DFT results

1. S4 Sn1 Zr1 [Imma]: DFT-PBEsol directionally averaged hole effective mass (harmonic mean) 0.633 m0
2. Ga2AlSb3 [Imm2]: rVV10 (remark: doubtful: it includes the strain energy of another functional's geometry) formation enthalpy -0.13 eV atom⁻¹
3. As1 Ba1 F1 Zn1 [P4/nmm], (100)-oriented surface, 8.4 Å slab: DFT (LDA) (remark: doubtful: it includes the strain energy of another functional's geometry) γ_surf 0.71 J/m^2
4. Al1 In1 Sb2 [P3m1], neutral In antisite on the Sb site (next to 3 Al and 1 In), vs. pure elements, 36 atoms/cell: DFT-PBEsol formation energy E_f 1.69 eV